Calculated properties

With r2SCAN, we obtain for Cs2SrPbF6 (No. 7) an enthalpy of formation of -3.2 eV/atom.

With rev-vdW-DF2, we obtain for Ca2InSbTe4 (No. 65) an enthalpy of formation of -0.9 eV/atom.

Calculations on Li2InAl (No. 216) with r2SCAN yield an enthalpy of formation of -0.3 eV/atom.

Calculations on KPdIO6 (P312) with r2SCAN+rVV10 yield an enthalpy of formation of -0.8 eV/atom.

Calculations on Cs4Cu2PdS6 (No. 12) with r2SCAN yield an enthalpy of formation of -0.9 eV/atom.

With r2SCAN, we obtain for CsPd6B2 (No. 162) an enthalpy of formation of -0.1 eV/atom.

With PBEsol, we obtain for Pd8Pt11Zn5 (No. 123) an enthalpy of formation of -0.3 eV/atom.

With r2SCAN, we obtain for Cr2S3 (No. 12) an enthalpy of formation of -1.0 eV/atom. Experimentally, Cr2S3 (phase not stated) has a formation enthalpy of -432.3 kJ/mol (298.15 K).